Simulation summary

We ran HSE06 on a Si vacancy near the interface between SiO2 and relaxed Si0.5Ge0.5(001) (0.8 Å into the Si0.5Ge0.5 from interface 2, at a site bonded to 1 Ge + 2 O + 1 Si) (remark: one site in one model; one charge is only metastable; includes a wider rearrangement of the stack; this method missed its lab check; includes rebonding) and found that its vertical charge transition level above the Si0.5Ge0.5 VBM (charge +1 → 0) is 0.41 eV, its structural relaxation energy after vertical charging, q = +1 to q = 0 is 0.62 eV and its configuration-coordinate difference ΔQ between the +1 and 0 charge states is 17.4 amu^½ Å.
When a Si vacancy near the heterointerface of Si0.5Ge0.5 coherently grown on Si(001) (7.5 Å into the Si from interface 1, at a site bonded to 4 Si) is calculated with HSE06 (remark: one site in one model; this method missed its lab check; includes rebonding), the vertical charge transition level above the Si0.5Ge0.5 VBM (charge -1 → -2) is 0.73 eV, the structural relaxation energy after vertical charging, q = -1 to q = -2 is 0.37 eV, the vertical charge transition level above the Si0.5Ge0.5 VBM (charge -2 → -1) is 0.18 eV, the structural relaxation energy after vertical charging, q = -2 to q = -1 is 0.18 eV and the configuration-coordinate difference ΔQ between the -1 and -2 charge states is 6.0 amu^½ Å.